Computed values

According to r²SCAN, Sr5Pd2Ga (I4/mcm, No. 140) has a Sr 4d PDOS at EF (states/eV/Sr atom) of 0.28, a Pd 4d PDOS at EF (states/eV/Pd atom) of 0.046, a Ga 4s PDOS at EF (states/eV/Ga atom) of 0.034 and a Ga 4p PDOS at EF (states/eV/Ga atom) of 0.40. According to r²SCAN+rVV10, BaRhSb (P213, No. 198) has a Ba 5d PDOS at EF (states/eV/Ba atom) of 0.16, a Rh 4d PDOS at EF (states/eV/Rh atom) of 0.27, a Sb 5s PDOS at EF (states/eV/Sb atom) of 0.012 and a Sb 5p PDOS at EF (states/eV/Sb atom) of 0.23. At the r²SCAN level, Cr2HfS4 (C2/m, No. 12) shows a Cr 3d PDOS at EF (states/eV/Cr atom) of 0.64, a Hf 5d PDOS at EF (states/eV/Hf atom) of 0.76 and a S 3p PDOS at EF (states/eV/S atom) of 0.14. According to r²SCAN, Mg4AgAu (C2/m, No. 12) has an Ag 4d PDOS at EF (states/eV/Ag atom) of 0.023 and an Au 5d PDOS at EF (states/eV/Au atom) of 0.036. According to r²SCAN, Nb2WFe (P4/mmm, No. 123) has a Nb 4d PDOS at EF (states/eV/Nb atom) of 0.65, a W 5d PDOS at EF (states/eV/W atom) of 0.47 and a Fe 3d PDOS at EF (states/eV/Fe atom) of 0.61. According to r²SCAN, RhPt (I41/amd, No. 141) has a Rh 4d PDOS at EF (states/eV/Rh atom) of 1.86 and a Pt 5d PDOS at EF (states/eV/Pt atom) of 1.17. At the r²SCAN level, Mo2CoRh5 (Amm2, No. 38) shows a Mo 4d PDOS at EF (states/eV/Mo atom) of 0.76, a Co 3d PDOS at EF (states/eV/Co atom) of 0.64 and a Rh 4d PDOS at EF (states/eV/Rh atom) of 0.60. According to r²SCAN, Ca4Ir2Zn3 (C2/m, No. 12) has a Ca 3d PDOS at EF (states/eV/Ca atom) of 0.37, an Ir 5d PDOS at EF (states/eV/Ir atom) of 0.33 and a Zn 3d PDOS at EF (states/eV/Zn atom) of 0.011. According to r²SCAN, kingstonite (Rh3S4) has a Rh 4d PDOS at EF (states/eV/Rh atom) of 0.23 and a S 3p PDOS at EF (states/eV/S atom) of 0.16. At the r²SCAN level, Mg2Pd8Si (Immm, No. 71) shows a Pd 4d PDOS at EF (states/eV/Pd atom) of 0.21 and a Si 3p PDOS at EF (states/eV/Si atom) of 0.38. At the r²SCAN level, ScMnFeC2 (I-4m2, No. 119) shows a Sc 3d PDOS at EF (states/eV/Sc atom) of 0.41, a Mn 3d PDOS at EF (states/eV/Mn atom) of 0.46, a Fe 3d PDOS at EF (states/eV/Fe atom) of 0.50 and a C 2p PDOS at EF (states/eV/C atom) of 0.10. At the r²SCAN level, Ir4Pt (Immm) shows an Ir 5d PDOS at EF (states/eV/Ir atom) of 0.95 and a Pt 5d PDOS at EF (states/eV/Pt atom) of 0.85. At the r²SCAN level, BaCuF6 (R-3m, No. 166) shows a Ba 5d PDOS at EF (states/eV/Ba atom) of 0.006, a Cu 3d PDOS at EF (states/eV/Cu atom) of 0.84 and a F 2p PDOS at EF (states/eV/F atom) of 0.33. According to r²SCAN, Zr3NiRhCuAl3 (P-6, No. 174) has a Zr 4d PDOS at EF (states/eV/Zr atom) of 0.49, a Ni 3d PDOS at EF (states/eV/Ni atom) of 0.20, a Rh 4d PDOS at EF (states/eV/Rh atom) of 0.22, a Cu 3d PDOS at EF (states/eV/Cu atom) of 0.096 and an Al 3p PDOS at EF (states/eV/Al atom) of 0.17. At the r²SCAN level, Ir2FeGa (Fm-3m, No. 225) shows an Ir 5d PDOS at EF (states/eV/Ir atom) of 0.38, a Fe 3d PDOS at EF (states/eV/Fe atom) of 1.09, a Ga 4s PDOS at EF (states/eV/Ga atom) of 0.019 and a Ga 4p PDOS at EF (states/eV/Ga atom) of 0.10. According to r²SCAN, Sc6PdAs2S3 (C2/m, No. 12) has a Sc 3d PDOS at EF (states/eV/Sc atom) of 0.73, a Pd 4d PDOS at EF (states/eV/Pd atom) of 0.10, an As 4s PDOS at EF (states/eV/As atom) of 0.003, an As 4p PDOS at EF (states/eV/As atom) of 0.065 and a S 3p PDOS at EF (states/eV/S atom) of 0.047. At the r²SCAN level, Ca2IrGa2 (C2/c, No. 15) shows a Ca 3d PDOS at EF (states/eV/Ca atom) of 0.49, an Ir 5d PDOS at EF (states/eV/Ir atom) of 0.48, a Ga 4s PDOS at EF (states/eV/Ga atom) of 0.036 and a Ga 4p PDOS at EF (states/eV/Ga atom) of 0.60. At the r²SCAN level, Ta3Pt4 (I4/mmm) shows a Ta 5d PDOS at EF (states/eV/Ta atom) of 0.52 and a Pt 5d PDOS at EF (states/eV/Pt atom) of 0.16. At the r²SCAN level, Nb3V2W2 (C2/m, No. 12) shows a Nb 4d PDOS at EF (states/eV/Nb atom) of 0.88, a V 3d PDOS at EF (states/eV/V atom) of 1.47 and a W 5d PDOS at EF (states/eV/W atom) of 0.53. According to r²SCAN, La2Pd9Ga (Cmmm) has a La 5d PDOS at EF (states/eV/La atom) of 0.33, a La 4f PDOS at EF (states/eV/La atom) of 0.039, a Pd 4d PDOS at EF (states/eV/Pd atom) of 0.31, a Ga 4s PDOS at EF (states/eV/Ga atom) of 0.058 and a Ga 4p PDOS at EF (states/eV/Ga atom) of 0.47. At the r²SCAN level, NbNi3Ga2 (P4/mmm, No. 123) shows a Nb 4d PDOS at EF (states/eV/Nb atom) of 1.16, a Ni 3d PDOS at EF (states/eV/Ni atom) of 0.67, a Ga 4s PDOS at EF (states/eV/Ga atom) of 0.050 and a Ga 4p PDOS at EF (states/eV/Ga atom) of 0.25. At the r²SCAN level, Fe3Rh2 (I4/mmm, No. 139) shows a Fe 3d PDOS at EF (states/eV/Fe atom) of 0.86 and a Rh 4d PDOS at EF (states/eV/Rh atom) of 0.28. At the r²SCAN level, Y6Co2In (Immm, No. 71) shows an Y 4d PDOS at EF (states/eV/Y atom) of 0.61, a Co 3d PDOS at EF (states/eV/Co atom) of 0.56, an In 5s PDOS at EF (states/eV/In atom) of 0.023 and an In 5p PDOS at EF (states/eV/In atom) of 0.27. At the r²SCAN level, GaSn4 (C2/m) shows a Ga 4s PDOS at EF (states/eV/Ga atom) of 0.099, a Ga 4p PDOS at EF (states/eV/Ga atom) of 0.28, a Sn 5s PDOS at EF (states/eV/Sn atom) of 0.078 and a Sn 5p PDOS at EF (states/eV/Sn atom) of 0.41. According to r²SCAN, Mg3PdGa (Pmmn, No. 59) has a Pd 4d PDOS at EF (states/eV/Pd atom) of 0.15, a Ga 4s PDOS at EF (states/eV/Ga atom) of 0.066 and a Ga 4p PDOS at EF (states/eV/Ga atom) of 0.66. At the r²SCAN level, Y5Mg4Ag (P4/mmm) shows an Y 4d PDOS at EF (states/eV/Y atom) of 1.21 and an Ag 4d PDOS at EF (states/eV/Ag atom) of 0.055. At the r²SCAN level, Mg2Hf2Rh3 (R-3m, No. 166) shows a Hf 5d PDOS at EF (states/eV/Hf atom) of 0.77 and a Rh 4d PDOS at EF (states/eV/Rh atom) of 0.26. According to r²SCAN, Hf4AlSnN2 (P-6m2, No. 187) has a Hf 5d PDOS at EF (states/eV/Hf atom) of 0.50, an Al 3p PDOS at EF (states/eV/Al atom) of 0.14, a Sn 5s PDOS at EF (states/eV/Sn atom) of 0.017, a Sn 5p PDOS at EF (states/eV/Sn atom) of 0.16 and a N 2p PDOS at EF (states/eV/N atom) of 0.069. According to r²SCAN, Ba3Zn3Bi (P63/m, No. 176) has a Ba 5d PDOS at EF (states/eV/Ba atom) of 0.58, a Zn 3d PDOS at EF (states/eV/Zn atom) of 0.004, a Bi 6s PDOS at EF (states/eV/Bi atom) of 0.016 and a Bi 6p PDOS at EF (states/eV/Bi atom) of 0.13. At the r²SCAN level, Pt3ZnB (R-3m, No. 166) shows a Pt 5d PDOS at EF (states/eV/Pt atom) of 0.14, a Zn 3d PDOS at EF (states/eV/Zn atom) of 0.002 and a B 2p PDOS at EF (states/eV/B atom) of 0.16. At the r²SCAN level, Ba2CuZn7 (P-4m2) shows a Ba 5d PDOS at EF (states/eV/Ba atom) of 0.99, a Cu 3d PDOS at EF (states/eV/Cu atom) of 0.075 and a Zn 3d PDOS at EF (states/eV/Zn atom) of 0.006. According to r²SCAN, NbMoIrPt (Pmmm) has a Nb 4d PDOS at EF (states/eV/Nb atom) of 0.42, a Mo 4d PDOS at EF (states/eV/Mo atom) of 0.77, an Ir 5d PDOS at EF (states/eV/Ir atom) of 0.29 and a Pt 5d PDOS at EF (states/eV/Pt atom) of 0.21.